First-principles data

Mn₂CrGaO₆ (No. 146) by r2SCAN => onset of strong absorption (10 per μm) 0.633 eV, reflectance at 589 nm 16.97 %, refractive index at 589 nm 2.401, extinction coefficient at 589 nm 0.010, refractive index at 193 nm 1.968, extinction coefficient at 193 nm 1.325
Kr (No. 225), at p = 4 GPa by LDA => onset of strong absorption (10 per μm) 8.123 eV, reflectance at 589 nm 7.199 %, refractive index at 589 nm 1.733, extinction coefficient at 589 nm 0.000, refractive index at 193 nm 1.961, extinction coefficient at 193 nm 0.000 [experiment: Kr (solid, Fm-3m) at ambient pressure: refractive index 1.367 (at 589 nm, 67 K)]
Y₃O₄At (No. 123), with the lattice vectors of La₃O₄At by LC-ωPBE => onset of strong absorption (10 per μm) 7.946 eV, reflectance at 589 nm 7.553 %, refractive index at 589 nm 1.758, extinction coefficient at 589 nm 0.000, refractive index at 193 nm 1.961, extinction coefficient at 193 nm 0.000
PbZrO3 (R3c) by HSE06 => onset of strong absorption (10 per μm) 4.469 eV, reflectance at 589 nm 17.40 %, refractive index at 589 nm 2.431, extinction coefficient at 589 nm 0.000, refractive index at 193 nm 3.102, extinction coefficient at 193 nm 1.883 [experiment: PbZrO3 (Pbam): refractive index 2.18 (at 589 nm, middle principal value)]